DFT results

With r2SCAN meta-GGA, we obtain for the La_Zr–Y_Hf center in hafnium zirconium oxide (HfZrO4) (Pc) (polar orthorhombic phase, Hf and Zr in alternate (001) planes, charge 0, atom: Y with 7 O at 2.20 to 2.34 Å, part of the defect) a Bader charge of Y (ground state) of 2.23 e.

Calculations on the reaction HCOOH* → CHOH* + O* on Rh(211) precovered with 2.8 CH2CHCH2 per nm² (1.07 nm² cell) with rev-vdW-DF2 (remark: this method missed its lab check on clean surfaces' barriers; the layer rearranges into a higher form than its reference, and a lower one may exist; the barrier may be too high, as the path starts above the reactants' lowest state) yield a reverse activation barrier from the separately adsorbed products of 0.90 eV.

With DD-PBE0 on HSE06 geometries, we obtain for the La_Hf–Ta_Hf center in monoclinic HfO2 (charge +1, spin 1/2, about C1 symmetry, nucleus: La with 7 O at 2.29 to 2.42 Å, part of the defect, 2.35 Å from the atom with the most spin) (remark: the isotropic part lacks core polarization) an isotropic ¹³⁹La hyperfine coupling a of 121 MHz and an axial ¹³⁹La hyperfine coupling b (A∥ = a + 2b) of 39.7 MHz.

Calculations on GaN(10-10) carrying 1.0 × 10¹⁴ HF cm⁻² on a termination of one OH per top Ga and one H per top N (0.99 nm² cell) with r²SCAN+rVV10 (remark: a rebuilt layer, which a real surface needn't reach) yield a mean Bader charge before the modification (lifted surface N bonded to 1 H of the added atoms) of -1.51 e and a mean Bader charge after the modification (lifted surface N bonded to 1 H of the added atoms) of -1.12 e.

Calculations on K_Mo in molybdenum silicide (MoSi2) (I4/mmm) (rich limits set by the pure elements or spontaneous vacancies, ignoring other compounds) with RPBE on r²SCAN geometries (remark: not checked against measurements; may not be converged with the cell's size) yield a solution energy (Mo-rich, K from bulk K) of 8.60 eV and a solution energy (Si-rich, K from bulk K) of 7.22 eV.

With HSE06 (partly with r²SCAN force constants) + T-matrix and Boltzmann transport, we obtain for Rh_Si in zincblende GeSi (F-43m) (ordered model, neutral, 1 unpaired electron) (remark: the same calculation in r2SCAN missed its lab check; leaves out scattering by the defect's spin or reorientation; rough, as its electronic state depends on the k-points; the real, disordered material conducts heat much less well) a threshold defect concentration (lowering the lattice thermal conductivity at 300 K by 10%) of 5e+17 cm⁻³ and a threshold defect concentration (lowering the lattice thermal conductivity at 300 K by 50%) of 1.2e+19 cm⁻³.

Calculations on InAs (F-43m) (in shear on (110) along [1-10], other stresses relaxed) with RPBE (remark: the same calculation in r2SCAN missed its lab check; another distortion may set in much earlier) yield an ideal shear strength (first peak of the true stress) of 4.04 GPa.

Calculations on wurtzite Zn0.67Mg0.33O:Ge with 4.17% cation-site substitution and 4.17% of cation sites vacant for charge compensation (stress-free, one quasi-random Zn28Mg16Ge2O48 cell) with HSE06 hybrid DFT (remark: not checked against measurements) yield an electromechanical coupling kt² of 13.3 %.

With RPBE, we obtain for a single S adatom on bare TiC(100) (remark: the same calculation in r2SCAN+rVV10 missed its lab check on barriers) a hopping diffusion barrier in the easiest direction of 0.647 eV.

Calculations on a wurtzite Al0.86B0.14N(0001) film sandwiched between Nb-terminated NbN(111) electrodes under short-circuit conditions (8 cation planes thick, ordered alloy with zigzag chains of the rarer cation, rock-salt NbN strained to fit the film, single domain, planes counted from the interface that the polarization points away from) with r²SCAN+rVV10 (remark: not checked against measurements; an electrode reconstructed; an interface reacted) yield a density of states at the Fermi level in cation plane 1 of 0.011 per eV per cation, a density of states at the Fermi level in cation plane 2 of 0.0010 per eV per cation, a density of states at the Fermi level in cation plane 3 of 0.00010 per eV per cation, a density of states at the Fermi level in cation plane 4 of 1.4e-05 per eV per cation, a density of states at the Fermi level in cation plane 5 of 2.8e-05 per eV per cation and a density of states at the Fermi level in cation plane 6 of 0.00026 per eV per cation.

Calculations on N bound to the Ru vacancy in ruthenium oxide (RuO2) (P4_2/mnm) (N next to 1 O, one O atom moved from its own site to a site of Ru) with r2SCAN meta-GGA (remark: run without spin, though r2SCAN would give the crystal moments) yield a vibrational energy ħω of N in the fixed host (lowest of three modes) of 55 meV, a vibrational energy ħω of N in the fixed host (middle of three modes) of 60 meV and a vibrational energy ħω of N in the fixed host (highest of three modes) of 162 meV.

Calculations on the aqueous reaction with reactants HOCl and GeH(OH)2(SiH3) and products HCl and GeH(OH)2(OSiH3) (undissociated molecules at 1 mol/L in pure water, no explicit solvent) with LC-ωPBE-D3(BJ)/SMD//B3LYP-D4 (remark: checked against only a few measurements) yield a Gibbs energy of reaction at 25 °C of -368.2 kJ/mol.

With LAK on r²SCAN geometries, we obtain for an In atom (with a share of the trapped electrons; neighbours O at 2.12, 2.13 and 2.14 Å; nearest metal In at 2.88 Å; 1.76 Å from the defect) at an O vacancy (charge 0; the missing O was bonded to 3 In; nearest metals In at 1.8 Å, In at 2.0 Å, In at 2.6 Å, In at 3.5 Å and In at 3.8 Å) in amorphous In2O3 (remark: such values missed their lab check, which had only other elements; a learned potential made the glass; the structure isn't a minimum in HSE06) a quadrupole coupling C_Q of ¹¹⁵In of -221 MHz and a field-gradient asymmetry η of 0.37.

Calculations on a Ga atom (bonded to 4 O; 2.93 Å from the defect) (the higher in coupling of 2 such) at an O vacancy holding one H (charge -1; as H on metal; the missing O was bonded to 2 Ga and 1 Zn; nearest metals Ga at 1.4 Å, Ga at 2.1 Å, Zn at 2.6 Å, Ga at 2.9 Å and Ga at 3.1 Å) in amorphous oxide with a metal composition of In:Ga:Zn = 1:2:1 with LAK on r²SCAN geometries (remark: such values missed their lab check; a learned potential made the glass; it may ionize in a larger cell; metals trap two of the electrons, and in HSE06 such forms are almost never as stable as charge +1; the sign means little, as η is near 1) yield a quadrupole coupling C_Q of ⁷¹Ga of 11.4 MHz.

Calculations on an In atom (bonded to 6 O; 3.65 Å from the defect) at an O vacancy with one H 3.4 Å away (charge -1; as H on metal; the missing O was bonded to 3 In and 1 Zn; the metals nearest to the vacant site are Ga at 1.6 Å, In at 1.7 Å, In at 2.4 Å, Zn at 3.0 Å and In at 3.6 Å) in amorphous oxide with a metal composition of In:Ga:Zn = 2:1:1 with LAK on r²SCAN geometries (remark: such values missed their lab check, which had only other elements; a learned potential made the glass; metals trap two of the electrons, and in HSE06 such forms are almost never as stable as charge +1) yield a quadrupole coupling C_Q of ¹¹⁵In of -124 MHz.

Calculations on an O atom (bonded to 2 Ga and 1 Zn; 2.79 Å from the defect) at an O vacancy holding one H (charge +1; as H on metal; the missing O was bonded to 2 Ga and 1 Zn; nearest metals Ga at 1.9 Å, Zn at 2.0 Å, Ga at 2.5 Å, Ga at 2.5 Å and Zn at 3.5 Å) in amorphous gallium-zinc oxide (2:1 Ga:Zn) with r2SCAN meta-GGA (remark: such values missed their lab check; a learned potential made the glass; includes a lasting rearrangement of the glass) yield a quadrupole coupling C_Q of ¹⁷O of 6.01 MHz and a field-gradient asymmetry η of 0.56.